We ran HSEsol on the tetragonal MnAu4Ag(110) surface [#123] (9.5 Å slab) (remark: not the ground state) and found that its calculated band gap is 0.0 eV.
When Ag incorporated on the Cu sublattice in trigonal PtNiCuAl3 [#156] (1/6 substitution) is calculated with r2SCAN meta-GGA, the lattice constant a is 4.208 Å, the lattice constant c is 5.165 Å, the mean distance from the doped site to its 14 nearest neighbours is 2.789 Å and the change in volume per atom is 1.279 %.
When KNaPdS2 [Cmc21] is calculated with r²SCANh, the calculated widest gap near the Fermi level is 2.108 eV and the calculated gap between filled and empty levels is 2.108 eV.
When La substituting for Sr in SrHgPb [Cmc21] (1 in 8) is calculated with r2SCAN meta-GGA, the density of states within about 0.4 eV of the Fermi level is 0.340 states/eV per atom.